First-principles data

ordered In0.75Ga0.25Se0.5S0.5 (P3m1), neutral V_In (site 2 of 6), 48-atom cell, from the pure elements
functional: r2SCAN+D3(BJ)
formation energy: 2.57 eV

Ba4P2O(110) slab (Cmce), 6.5 Å film
functional: DFT-HSE06
calculated band gap: 1.28 eV

MnAu4Al2 (I4/mmm), Cu_Mn, 1 in 4
functional: WC
density of states within about 0.4 eV of the Fermi level: 0.399 states/eV per atom
spin polarisation near the Fermi level: -3.91 %
net spin moment of the cell: 3.221 μB
largest spin moment on one atom: 3.486 μB

Tl2Se2O5 (P1), neutral V_Tl (5-fold site), 27-atom cell
functional: HLE16
net spin moment of the cell: 0.999 μB
largest spin moment on one atom: 0.365 μB

TiCoGa2(001) slab (Cmcm), 12.3 Å film
functional: DFT-r2SCAN
work function: 4.41 eV

Fe3CoSn4 (Im-3m)
functional: DFT-PBEsol
remark: not the ground state
magnetic moment: 0.22 μB/atom

Hf2Ti3Al2C3 (R-3m), neutral V_C (next to 6 Ti), 40-atom cell
functional: DFT-PBEsol
density of states within about 0.4 eV of the Fermi level: 0.411 states/eV per atom

wurtz-stannite AgCd2GaS4, Ti_Ga, 1 in 4
functional: DFT-r2SCAN
net spin moment of the cell: 1 μB
largest spin moment on one atom: 0.803 μB

Cs5Nb2S4Br9 (Immm), neutral V_Br (site 3 of 3), 40-atom cell
functional: DFT-PBEsol
net spin moment of the cell: 1 μB
largest spin moment on one atom: 0.594 μB

Fe4PtNi3 (R3m)
functional: PET-OMat-S (machine-learned potential)
formation energy: 0.03 eV/atom

Ca2LaN2 (C2/m)
functional: rev-vdW-DF2
density of states within about 0.4 eV of the Fermi level: 0.215 states/eV per atom

RbHS (P21/m), (010) surface, 20.2 Å film
functional: HLE17
ionization potential: 5.72 eV